Relaxed structures from a DFT study of these cases:
- Si on Zn's site with added H near the interface of amorphous Al2O3 on ZnO(11-20)
- Si on Zn's site near the interface of amorphous Al2O3 on ZnO(11-20)

They can include metastable forms and reference structures, such as a clean host or a free molecule. Learned potentials proposed many of the starting structures, and made any amorphous part.

A periodic cell (Al50HO139SiZn63, charge +3), relaxed in r2SCAN:
254
Lattice="11.2082 0 0 0 10.4233 0 0 0 24.4161" pbc="T T T"
Zn 7.506 2.711 0.228
O 3.929 7.164 0.509
O 9.679 1.743 0.584
Zn 3.812 5.163 0.602
O 7.555 10.054 0.598
Zn 9.546 10.213 0.58
O 7.542 4.599 0.725
Zn 1.847 2.618 0.782
O 1.853 4.617 0.751
O 9.454 7.279 0.842
Zn 1.976 7.909 0.756
Zn 7.622 7.933 0.809
O 1.996 9.808 0.818
Zn 3.739 0.079 0.915
O 3.768 2.087 0.851
Zn 9.299 5.246 0.931
O 6.699 2.083 2.218
Zn 10.329 2.53 2.246
Zn 4.81 7.804 2.226
Zn 6.721 0.133 2.292
O 4.71 4.657 2.29
Zn 6.618 5.214 2.25
O 4.872 9.794 2.332
O 10.373 9.774 2.348
Zn 1.019 10.406 2.336
O 1.024 1.969 2.394
Zn 4.863 2.691 2.388
O 10.397 4.522 2.382
O 1.109 7.181 2.435
O 6.666 7.21 2.361
Zn 10.466 7.816 2.417
Zn 1.027 5.229 2.451
Zn 7.601 2.64 3.842
Zn 9.45 0 3.926
O 9.459 1.974 3.946
O 7.567 4.608 3.937
Zn 3.855 5.245 3.937
O 3.903 7.222 3.913
O 7.587 9.805 3.927
Zn 3.912 10.41 3.913
O 3.894 1.969 3.973
Zn 2.014 2.579 3.964
O 2.013 4.556 4.013
Zn 9.443 5.174 3.979
O 9.465 7.154 4
Zn 2.034 7.844 4.002
Zn 7.608 7.819 3.95
O 2.039 9.815 3.992
Zn 6.711 0.017 5.544
O 6.702 1.987 5.549
Zn 4.845 2.629 5.538
Zn 10.413 2.587 5.532
Zn 6.683 5.231 5.536
Zn 4.831 7.803 5.525
Zn 1.042 10.416 5.535
O 1.079 1.963 5.62
O 4.811 4.598 5.57
O 10.41 4.558 5.607
Zn 1.064 5.189 5.596
O 1.087 7.166 5.623
O 6.693 7.208 5.62
Zn 10.422 7.771 5.572
O 4.843 9.788 5.593
O 10.413 9.755 5.552
Zn 3.698 0.067 6.936
Zn 7.677 2.631 7.099
O 9.516 1.926 7.218
O 3.891 1.979 7.2
Zn 2 2.62 7.205
O 2.009 4.581 7.245
O 7.635 4.588 7.165
Zn 3.875 5.159 7.173
Zn 9.519 5.188 7.228
O 3.887 7.163 7.179
O 9.514 7.172 7.241
Zn 2.005 7.767 7.22
Zn 7.649 7.785 7.207
O 1.952 9.751 7.204
O 7.683 9.779 7.181
Zn 9.621 10.375 7.183
Zn 4.905 2.548 8.748
O 6.769 1.95 8.816
Zn 10.463 2.553 8.815
O 4.833 4.505 8.831
Zn 6.711 5.179 8.762
Zn 4.814 7.539 8.795
Zn 10.454 7.773 8.834
H 5.407 10.065 8.759
Zn 1.1 10.403 8.823
Zn 7.453 0.168 8.86
O 1.148 1.934 8.876
O 10.453 4.526 8.853
Zn 1.102 5.168 8.877
O 1.132 7.172 8.914
O 6.703 7.19 8.879
O 4.479 9.817 8.879
O 10.468 9.763 8.915
O 7.655 4.548 10.337
O 3.975 1.591 10.409
O 9.563 1.844 10.445
Zn 7.727 2.6 10.442
O 3.931 7.07 10.443
O 9.545 7.104 10.439
O 2.353 9.806 10.385
Si 3.888 10.365 10.417
Zn 2.064 2.53 10.484
O 2.049 4.49 10.482
Zn 3.913 5.086 10.469
Zn 9.54 5.115 10.499
Zn 2.09 7.735 10.489
Zn 7.681 7.735 10.5
O 7.737 9.712 10.481
Zn 9.638 10.275 10.669
O 4.907 9.691 11.464
Zn 10.613 2.419 12.007
Zn 6.806 5.108 12.03
O 1.296 1.798 12.14
O 6.788 1.827 12.057
O 4.916 4.445 12.085
O 10.528 4.384 12.079
Zn 10.453 7.585 12.112
Zn 4.853 7.763 12.061
Zn 1.145 5.121 12.211
O 6.698 7.097 12.243
O 1.237 7.188 12.224
Zn 6.695 10.235 12.198
Zn 4.93 2.438 12.26
O 10.557 9.569 12.264
Zn 1.144 10.303 12.475
O 8.033 4.12 13.104
O 9.194 6.513 13.206
O 8.053 9.274 13.21
O 2.74 9.4 13.202
O 2.485 4.227 13.324
O 9.34 1.527 13.411
O 3.655 1.629 13.438
Al 7.792 2.447 13.443
O 3.782 6.786 13.396
Al 4.029 5.031 13.59
Al 7.832 7.567 13.597
Al 2.311 7.74 13.586
Al 2.15 2.521 13.722
Al 9.663 4.836 13.673
Al 9.585 9.933 13.959
Al 3.802 0.032 14.175
O 0.548 2.937 14.331
O 5.504 10.072 14.275
O 0.206 5.578 14.36
O 11.205 0.273 14.577
O 6.773 2.005 14.792
Al 10.403 1.972 14.848
O 4.908 4.21 14.851
O 9.923 8.344 14.883
O 9.505 3.7 15.098
O 1.381 8.135 15.086
Al 11.145 7.091 15.199
Al 6.788 0.263 15.331
O 7.472 7.338 15.325
Al 1.246 4.374 15.354
O 8.57 0.021 15.493
O 2.645 0.257 15.608
O 2.498 2.953 15.748
O 2.717 5.534 15.708
Al 1.03 9.841 15.74
Al 6.175 3.232 15.945
O 6.873 4.869 16.245
Al 3.766 4.145 16.27
O 4.929 7.746 16.296
Al 8.924 7.729 16.32
Al 6.251 6.525 16.435
O 10.181 1.802 16.599
O 10.29 6.631 16.658
Al 9.957 3.552 16.822
Al 3.209 1.527 16.899
O 4.662 2.671 16.901
O 0.35 4.356 16.908
O 6.301 0.074 17.001
Al 3.427 6.75 16.988
Al 9.457 0.176 17.096
O 11.152 9.752 17.2
O 7.291 2.747 17.328
O 4.579 5.398 17.432
Al 5.023 9.121 17.648
O 1.723 6.84 17.727
O 8.742 8.833 17.66
O 3.914 0.061 17.85
Al 7.438 4.581 17.909
O 7.241 6.649 17.946
Al 0.177 5.92 18.024
Al 7.011 1.257 18.207
O 9.198 4.448 18.163
O 2.117 1.586 18.373
O 3.896 7.877 18.426
O 8.665 0.749 18.603
O 2.8 4.138 18.78
Al 7.609 8.138 18.872
Al 11.114 9.036 18.871
Al 4.507 4.529 19.032
Al 1.321 3.057 19.076
O 10.678 7.315 19.13
O 6.158 9.152 19.123
Al 2.821 0.161 19.219
O 6.264 4.199 19.209
Al 2.371 7.668 19.167
O 10.858 2.401 19.342
O 1.641 9.257 19.305
O 0.417 4.757 19.432
Al 9.971 3.958 19.766
O 6.272 1.497 19.887
Al 9.677 1.273 20.086
O 10.381 9.961 20.18
O 8.638 2.788 20.303
Al 6.963 3.15 20.508
O 2.17 6.647 20.49
O 8.147 7.749 20.489
Al 5.728 10.285 20.455
Al 2.292 4.814 20.664
Al 9.785 6.975 20.662
O 3.918 10.324 20.653
O 1.8 3.024 20.832
O 4.164 4.749 20.762
O 9.474 5.241 20.909
O 6.857 4.393 21.792
O 11.03 7.653 21.768
O 6.641 9.665 21.834
O 1.377 0.174 22.012
O 10.135 1.182 21.962
Al 10.874 9.93 21.957
Al 5.262 5.091 22.093
O 5.444 6.852 22.13
Al 7.091 7.791 22.112
Al 1.644 1.981 22.194
Al 1.592 7.094 22.153
Al 3.128 10.119 22.341
O 1.805 5.263 22.355
Al 8.635 4.946 22.503
O 2.919 8.278 22.533
O 3.289 1.581 22.729
O 8.475 6.8 22.77
O 8.76 3.299 23.102
Al 10.105 2.275 23.362
Al 4.567 7.924 23.398
O 10.164 9.227 23.447
O 0.664 2.797 23.479
O 4.609 4.177 23.493
O 6.114 1.576 23.641
O 10.28 5.315 23.596
Al 10.218 7.365 23.557
O 4.509 9.812 23.57
Al 6.356 10.166 23.606
Al 4.544 2.402 23.672
Al 0.823 5.052 23.762
O 6.381 8.25 23.804
O 0.861 6.973 23.916

A periodic cell (Al50HO139SiZn63, charge +3), relaxed in r2SCAN:
254
Lattice="11.2082 0 0 0 10.4233 0 0 0 24.4161" pbc="T T T"
Zn 7.527 2.684 0.248
O 3.926 7.152 0.514
O 9.611 1.729 0.588
Zn 3.809 5.15 0.621
O 7.538 10.041 0.626
Zn 9.526 10.194 0.597
O 7.535 4.582 0.725
Zn 1.834 2.606 0.782
O 1.847 4.618 0.76
O 9.445 7.273 0.848
Zn 1.981 7.916 0.773
Zn 7.614 7.93 0.842
O 1.987 9.813 0.813
Zn 3.733 0.07 0.948
O 3.756 2.074 0.853
Zn 9.285 5.239 0.928
O 6.68 2.072 2.218
Zn 10.299 2.518 2.24
Zn 4.799 7.8 2.235
Zn 6.699 0.125 2.319
O 4.702 4.644 2.301
Zn 6.609 5.195 2.253
Zn 1.003 10.4 2.338
O 0.991 1.961 2.381
Zn 4.847 2.678 2.394
O 10.377 4.513 2.38
O 1.093 7.171 2.424
O 6.65 7.192 2.372
Zn 10.452 7.811 2.427
O 4.849 9.786 2.371
O 10.356 9.767 2.36
Zn 1.003 5.22 2.457
O 9.424 1.962 3.925
Zn 1.982 2.568 3.944
Zn 7.57 2.629 3.852
O 7.543 4.598 3.948
Zn 3.837 5.23 3.943
O 3.874 7.205 3.897
O 7.576 9.785 3.937
O 3.857 1.961 3.957
O 1.994 4.546 4.004
Zn 9.416 5.168 3.974
O 9.446 7.146 4
Zn 2.012 7.841 3.995
Zn 7.587 7.802 3.965
O 1.999 9.805 3.995
Zn 3.873 10.403 3.964
Zn 9.441 10.412 3.953
O 6.659 1.97 5.535
Zn 4.803 2.599 5.53
Zn 10.371 2.577 5.511
Zn 6.644 5.207 5.548
Zn 4.809 7.819 5.487
Zn 6.683 10.419 5.547
O 1.028 1.946 5.57
O 4.776 4.574 5.577
O 10.38 4.553 5.604
Zn 1.027 5.195 5.563
O 1.055 7.167 5.606
O 6.659 7.186 5.627
Zn 10.394 7.791 5.57
O 4.81 9.789 5.62
O 10.375 9.767 5.603
Zn 1.026 10.398 5.566
Zn 1.983 2.572 7.122
Zn 7.598 2.573 7.127
O 3.836 7.16 7.119
Zn 3.843 0.002 7.165
O 9.447 1.93 7.16
O 3.862 1.971 7.194
O 1.982 4.54 7.194
O 7.579 4.551 7.183
Zn 3.827 5.175 7.159
Zn 9.442 5.186 7.191
O 9.471 7.163 7.218
Zn 1.977 7.816 7.186
Zn 7.628 7.817 7.191
O 2.002 9.783 7.207
O 7.588 9.789 7.218
Zn 9.484 10.383 7.226
Zn 4.901 7.567 8.615
Zn 4.877 2.659 8.673
Zn 0.976 5.153 8.708
Zn 1.15 0.009 8.818
O 1.035 1.995 8.789
O 6.67 1.957 8.82
Zn 10.34 2.55 8.751
O 10.359 4.525 8.849
Zn 6.708 5.193 8.782
O 1.038 7.142 8.808
Zn 10.394 7.819 8.793
Zn 6.686 10.406 8.821
O 4.79 4.67 8.852
O 6.731 7.182 8.892
O 4.719 9.786 8.918
O 10.501 9.792 8.879
Zn 1.906 2.773 10.282
O 3.828 7.755 10.294
Si 3.931 9.41 10.337
O 9.432 1.885 10.392
O 3.864 2.509 10.416
Zn 7.584 2.635 10.413
O 7.583 4.605 10.419
Zn 2.039 7.091 10.421
O 9.487 7.145 10.414
O 7.665 9.743 10.379
O 2.401 10.006 10.366
O 2.017 4.855 10.461
Zn 9.474 5.153 10.485
Zn 7.601 7.785 10.54
Zn 9.53 10.322 10.503
Zn 4.004 4.677 10.63
H 4.051 1.753 10.99
O 4.91 9.772 11.583
O 1.206 1.883 11.915
Zn 10.501 2.411 11.894
Zn 10.454 7.704 11.997
Zn 1.232 10.294 12.008
Zn 6.758 10.409 11.98
O 6.758 1.962 12.138
O 10.48 4.366 12.066
Zn 6.809 5.283 12.116
O 1.2 7.237 12.214
O 10.537 9.681 12.167
O 4.939 4.706 12.303
Zn 1.042 5.183 12.303
O 6.755 7.261 12.412
Zn 5.147 8.3 12.983
Zn 5.152 2.824 13.07
O 7.987 4.2 13.196
O 2.509 4.271 13.219
O 9.279 6.548 13.165
O 2.637 9.545 13.193
Al 2.074 2.57 13.328
O 7.975 9.466 13.273
O 9.38 1.57 13.416
O 3.603 1.713 13.441
Al 7.856 2.498 13.48
O 3.766 6.992 13.465
Al 2.255 7.883 13.525
Al 9.654 4.854 13.648
Al 8.023 7.701 13.646
Al 3.903 5.229 13.796
Al 9.613 10.054 13.896
Al 3.672 0.136 14.213
O 0.698 2.893 14.343
O 0.254 5.543 14.329
O 5.344 9.947 14.331
O 11.178 0.302 14.6
O 9.879 8.375 14.739
O 6.737 1.95 14.755
Al 10.496 1.993 14.847
O 4.891 4.063 14.8
O 9.557 3.678 15.047
O 1.334 8.166 15.044
Al 11.121 7.092 15.082
Al 6.793 0.16 15.269
O 7.554 7.399 15.349
Al 1.297 4.311 15.39
O 8.585 0.021 15.529
O 2.885 5.513 15.527
O 2.607 0.294 15.678
Al 1.01 9.866 15.725
Al 6.204 3.165 15.986
O 2.429 3.035 16.126
O 6.827 4.854 16.244
Al 3.816 4.075 16.316
O 4.989 7.682 16.28
Al 9.009 7.876 16.295
Al 6.369 6.559 16.418
O 10.216 1.843 16.599
O 10.32 6.728 16.591
Al 9.938 3.582 16.802
O 0.284 4.445 16.836
O 4.715 2.586 16.894
O 6.301 0.031 16.958
Al 3.171 1.54 16.999
Al 3.493 6.718 16.961
Al 9.482 0.242 17.106
O 11.13 9.751 17.185
O 7.328 2.724 17.318
O 4.51 5.311 17.477
Al 5.035 9.121 17.649
O 1.779 6.758 17.661
O 8.743 8.832 17.705
O 3.922 0.049 17.888
Al 7.411 4.596 17.931
Al 0.179 5.923 17.979
O 7.21 6.602 17.996
O 9.17 4.458 18.143
Al 7.004 1.225 18.193
O 3.907 7.856 18.386
O 2.13 1.554 18.509
O 8.666 0.758 18.604
O 2.794 4.111 18.937
Al 7.612 8.108 18.888
Al 11.113 9.031 18.861
Al 4.498 4.511 19.103
O 10.703 7.301 19.1
Al 2.375 7.604 19.122
O 6.169 9.14 19.12
Al 1.317 3.039 19.168
O 6.25 4.154 19.216
Al 2.831 0.102 19.267
O 1.648 9.195 19.272
O 10.852 2.383 19.356
O 0.379 4.738 19.365
Al 9.965 3.953 19.746
O 6.277 1.47 19.881
Al 9.677 1.264 20.105
O 10.388 9.952 20.169
O 8.638 2.784 20.3
Al 6.966 3.125 20.523
O 2.177 6.617 20.477
O 8.17 7.737 20.496
Al 5.74 10.262 20.467
Al 9.814 6.966 20.646
Al 2.348 4.79 20.737
O 3.938 10.276 20.68
O 4.204 4.736 20.835
O 1.732 3.049 20.93
O 9.493 5.238 20.902
O 11.045 7.678 21.749
O 6.885 4.381 21.796
O 6.655 9.648 21.844
O 1.385 0.134 22.003
O 10.125 1.149 21.965
Al 10.873 9.894 21.953
O 5.468 6.839 22.148
Al 1.606 7.109 22.141
Al 7.109 7.781 22.131
Al 1.634 1.935 22.235
Al 5.307 5.078 22.152
O 1.837 5.292 22.398
Al 3.142 10.099 22.364
Al 8.663 4.937 22.499
O 2.942 8.262 22.532
O 3.298 1.557 22.729
O 8.49 6.787 22.775
O 8.787 3.297 23.099
Al 10.101 2.239 23.374
Al 4.581 7.91 23.413
O 10.143 9.219 23.449
O 0.657 2.693 23.529
O 4.633 4.158 23.529
O 6.122 1.562 23.638
O 10.297 5.322 23.601
Al 10.203 7.368 23.567
O 4.516 9.796 23.597
Al 6.358 10.153 23.623
Al 4.548 2.381 23.686
Al 0.837 5.129 23.799
O 6.394 8.238 23.815
O 0.855 7.013 23.913

A periodic cell (Al50HO139SiZn63, net moment 1 μB), relaxed in r2SCAN:
254
Lattice="11.2082 0 0 0 10.4233 0 0 0 24.4161" pbc="T T T"
Zn 7.509 2.724 0.245
O 3.934 7.176 0.508
O 9.692 1.746 0.588
Zn 3.819 5.177 0.613
O 7.56 10.076 0.567
Zn 9.556 10.216 0.59
O 7.536 4.647 0.66
O 3.782 2.093 0.842
Zn 1.865 2.634 0.796
O 1.862 4.63 0.751
O 9.471 7.297 0.838
Zn 1.985 7.926 0.765
Zn 7.638 7.958 0.799
O 1.989 9.831 0.789
Zn 3.736 0.085 0.937
Zn 9.296 5.266 0.946
O 6.731 2.115 2.161
Zn 6.635 5.232 2.23
Zn 4.825 7.829 2.247
Zn 6.735 0.159 2.28
Zn 10.351 2.541 2.255
O 4.728 4.671 2.277
O 6.68 7.228 2.324
O 4.883 9.821 2.336
O 10.388 9.79 2.34
Zn 1.039 10.418 2.349
O 1.043 1.982 2.392
Zn 4.884 2.705 2.389
O 10.408 4.539 2.363
O 1.134 7.2 2.43
Zn 10.489 7.836 2.425
Zn 1.036 5.248 2.467
Zn 7.622 2.654 3.831
O 3.916 1.987 3.944
O 9.478 1.989 3.929
O 7.588 4.624 3.891
Zn 3.876 5.259 3.946
O 3.919 7.237 3.904
Zn 7.636 7.838 3.917
O 7.621 9.825 3.876
Zn 3.924 0.003 3.963
Zn 9.491 0.012 3.96
Zn 2.035 2.594 3.979
O 2.03 4.574 4.003
Zn 9.464 5.193 3.991
O 9.497 7.175 3.991
Zn 2.054 7.862 4.022
O 2.046 9.833 3.981
Zn 6.737 0.027 5.512
O 6.72 2.003 5.499
Zn 4.854 2.632 5.546
Zn 10.434 2.59 5.541
Zn 6.702 5.221 5.525
O 6.708 7.197 5.528
Zn 4.851 7.817 5.543
Zn 1.093 0.004 5.585
O 1.103 1.98 5.607
O 4.821 4.609 5.559
O 10.437 4.569 5.587
Zn 1.091 5.203 5.616
O 1.12 7.183 5.626
Zn 10.459 7.812 5.58
O 4.87 9.8 5.592
O 10.437 9.793 5.582
Zn 3.888 0.003 7.132
Zn 7.683 2.607 7.104
O 7.655 4.577 7.133
Zn 7.681 7.812 7.099
O 7.657 9.796 7.142
O 9.536 1.947 7.195
O 3.913 1.963 7.167
Zn 2.043 2.624 7.202
O 2.043 4.596 7.242
Zn 3.904 5.235 7.176
Zn 9.527 5.197 7.215
O 3.93 7.225 7.205
O 9.541 7.18 7.21
Zn 2.039 7.791 7.245
O 2.061 9.772 7.192
Zn 9.552 10.391 7.239
Zn 4.905 2.612 8.703
Zn 6.727 5.196 8.742
O 6.721 7.178 8.694
Zn 6.807 0.035 8.753
O 6.745 1.987 8.763
Zn 10.482 2.579 8.788
O 4.843 4.554 8.796
O 10.461 4.555 8.841
Zn 4.87 7.747 8.836
Zn 10.479 7.773 8.821
Zn 1.154 10.418 8.795
O 1.156 1.957 8.854
Zn 1.118 5.183 8.88
O 1.152 7.182 8.922
O 10.534 9.757 8.87
O 4.791 9.88 8.988
Si 3.952 0.007 10.312
O 3.948 1.678 10.303
O 7.632 4.527 10.338
Zn 7.695 7.864 10.265
O 2.43 9.829 10.274
O 7.781 9.858 10.302
O 9.613 1.905 10.44
Zn 7.736 2.534 10.372
Zn 3.899 5.125 10.407
O 3.939 7.104 10.434
O 9.484 7.106 10.396
Zn 2.056 2.529 10.486
O 2.047 4.494 10.488
Zn 9.516 5.102 10.487
Zn 2.109 7.799 10.503
Zn 9.647 10.338 10.546
H 6.344 8.066 11.2
O 4.742 10.014 11.686
O 6.78 1.746 11.995
Zn 10.646 2.43 12
O 4.873 4.403 12.011
Zn 6.797 10.082 12.029
Zn 4.925 2.442 12.069
O 10.558 4.391 12.06
Zn 6.834 5.03 12.062
Zn 5.029 7.461 12.063
Zn 10.361 7.58 12.088
O 1.316 1.78 12.156
Zn 1.184 5.124 12.219
O 1.162 7.2 12.201
O 10.486 9.566 12.208
Zn 1.025 10.326 12.579
O 8.102 3.986 13.047
O 6.377 6.549 13.125
O 9.169 6.457 13.23
O 8.045 9.088 13.17
O 2.647 9.406 13.164
O 3.663 6.734 13.336
O 9.305 1.443 13.413
O 3.727 1.63 13.368
Al 7.756 2.342 13.377
O 2.484 4.193 13.385
Al 4.112 10.349 13.425
Al 4.068 5.009 13.542
Al 2.264 7.746 13.543
Al 9.665 4.782 13.641
Al 7.761 7.418 13.732
Al 2.204 2.452 13.781
Al 9.542 9.867 13.899
O 5.6 9.961 14.202
O 0.558 2.868 14.338
O 0.216 5.532 14.35
O 11.145 0.216 14.541
Al 10.388 1.926 14.82
O 6.778 1.954 14.785
O 4.908 4.17 14.832
O 9.975 8.317 14.856
O 9.523 3.683 15.089
O 1.386 8.106 15.081
Al 11.171 7.048 15.165
Al 6.77 0.209 15.311
Al 1.271 4.345 15.315
O 7.566 7.375 15.501
O 8.544 10.334 15.499
O 2.443 0.333 15.706
O 2.509 2.96 15.737
O 2.716 5.523 15.74
Al 0.996 9.827 15.728
Al 6.161 3.203 15.913
Al 3.78 4.131 16.24
O 6.86 4.849 16.244
O 4.957 7.705 16.323
Al 9.042 7.817 16.334
Al 6.3 6.52 16.455
O 10.142 1.776 16.578
O 10.341 6.642 16.663
Al 9.964 3.538 16.796
Al 3.164 1.484 16.853
O 4.645 2.654 16.905
O 0.359 4.331 16.896
O 6.293 0.039 16.991
Al 3.429 6.722 16.987
Al 9.429 0.174 17.09
O 11.081 9.716 17.194
O 7.262 2.723 17.318
O 4.55 5.355 17.458
Al 5.006 9.103 17.624
O 1.723 6.814 17.741
O 8.747 8.788 17.748
O 3.924 0.054 17.862
Al 7.405 4.554 17.912
Al 0.188 5.895 18.007
O 9.175 4.409 18.147
O 7.158 6.551 18.059
Al 6.976 1.237 18.189
O 2.131 1.599 18.411
O 3.874 7.875 18.422
O 8.638 0.745 18.599
O 2.763 4.153 18.86
Al 7.571 8.067 18.89
Al 11.07 9.018 18.861
Al 4.489 4.491 19.035
Al 1.304 3.048 19.094
O 10.678 7.292 19.144
O 6.14 9.115 19.121
Al 2.808 0.147 19.199
O 6.239 4.137 19.221
Al 2.349 7.662 19.159
O 10.84 2.382 19.343
O 1.608 9.25 19.295
O 0.376 4.743 19.425
Al 9.945 3.944 19.752
O 6.258 1.465 19.887
Al 9.658 1.26 20.077
O 10.362 9.951 20.189
O 8.622 2.768 20.311
Al 5.706 10.255 20.436
Al 6.946 3.118 20.517
O 2.166 6.645 20.495
O 8.141 7.731 20.511
Al 2.301 4.806 20.669
Al 9.782 6.95 20.662
O 3.9 10.304 20.653
O 4.171 4.737 20.777
O 1.756 3.03 20.862
O 9.451 5.221 20.915
O 6.854 4.375 21.797
O 11.022 7.627 21.774
O 6.63 9.657 21.82
O 1.369 0.167 22.023
O 10.135 1.186 21.965
Al 10.865 9.937 21.957
Al 5.267 5.084 22.1
O 5.446 6.845 22.138
Al 7.092 7.786 22.117
Al 1.633 1.974 22.207
Al 1.592 7.09 22.154
Al 3.124 10.117 22.343
O 1.811 5.265 22.363
Al 8.624 4.938 22.523
O 2.92 8.276 22.532
O 3.286 1.582 22.72
O 8.468 6.791 22.787
O 8.76 3.288 23.105
Al 10.109 2.274 23.371
Al 4.569 7.93 23.402
O 10.157 9.227 23.437
O 0.664 2.791 23.492
O 4.606 4.178 23.496
O 6.113 1.585 23.603
O 10.285 5.314 23.597
Al 10.221 7.363 23.556
O 4.507 9.817 23.567
Al 6.352 10.175 23.589
Al 4.543 2.403 23.664
Al 0.827 5.063 23.772
O 6.383 8.26 23.796
O 0.867 6.982 23.918
